Calculated properties

Compound; System; Theory; Remark; Nuclear quadrupole interaction constant C_Q(¹¹⁵In) [MHz]
amorphous InGaZnO4 (cooled at 3 K/ps); "In atom (bonded to 6 O; 3.63 Å from the defect) at an O vacancy holding one H (charge -1; as H on metal; the missing O was bonded to 1 In, 1 Ga and 2 Zn; nearest metals Ga at 1.7 Å, Zn at 1.9 Å, In at 2.4 Å, Zn at 2.5 Å and Ga at 3.5 Å)"; LAK on r2SCAN geometries; "such values missed their lab check, which had only other elements; a learned potential made the glass; it may ionize in a larger cell; metals trap two of the electrons, and in HSE06 such forms are almost never as stable as charge +1"; -159
amorphous In-Ga-Zn-O (In:Ga:Zn = 4:2:3); "In atom (bonded to 5 O; 3.16 Å from the defect) at interstitial H (charge -1; as H on metal; nearest metals Zn at 1.8 Å, In at 1.9 Å, Zn at 3.0 Å, Zn at 3.1 Å and In at 3.2 Å)"; HSE06 on r2SCAN geometries; "such values missed their lab check, which had only other elements; a learned potential made the glass; usually not the lowest form at this charge"; -238